Cs2IrOCl5 (Cmcm), (001) surface, 17.3 Å film by r2SCAN+D3(BJ) (remark: doubtful: it includes the strain energy of another functional's geometry) -> γ_surf 0.17 J m⁻²
monoclinic ordered Y3Sc0.5In0.5N4 (No. 10), O on the N site (site 3 of 4), 1/16 substitution by hybrid DFT (HSE06) -> calculated largest gap near E_F 1.386 eV, calculated electronic gap between occupied and empty levels 0.000 eV
MgCdZn2Te4 (Amm2), In substituting for Zn, 1 in 8 by DFT (r2SCAN) -> ΔE_sub 1.07 eV
FeCo3B4 (Cmc21) by OFR2 (remark: doubtful: it includes the strain energy of another functional's geometry) -> energy relative to the composition-weighted average of FeB and CoB in their Pnma forms 22.60 meV atom⁻¹
YTaN2O (Pmc21) by hybrid DFT (HSE06) (remark: doubtful) -> average electron effective mass 1.01 m0
trigonal NiCo2PdGe2 (No. 156), Mn on the Ni site, 1/6 substitution by optB88-vdW -> near-Fermi-level density of states (DOS, window half-width ≈ 0.4 eV) 0.800 states/eV per atom, spin polarisation in the vicinity of the Fermi level -10.47 %, maximum atom-resolved spin moment 2.312 μ_B
In2Ga5PAs6 (R3m), neutral As interstitial, 42-atom cell by hybrid DFT (HSE06) (remark: doubtful) -> total spin magnetic moment of the cell 0.000 μ_B, maximum atom-resolved spin moment 0.000 μ_B
tetragonal SnAu3Sb2 (No. 139) by PET-MAD-S 1.6 (machine-learned potential) -> atomic volume 23.4 Å3/atom